face-centered cubic ruthenium by GGA-PBE -> electronic density of states near the Fermi level (within about 0.2 eV) 1.107 states/eV per atom, average Fermi velocity 6.668 10⁵ m/s, arithmetic mean of the Voigt and Reuss shear moduli 190.3 GPa, Hill-averaged Young's modulus 473.7 GPa, C11 477.6 GPa, C12 224.8 GPa [lab value: Ru (P63/mmc): shear modulus 172.6 GPa; Ru (hcp, P63/mmc): Young's modulus 414 GPa (293 K, static)]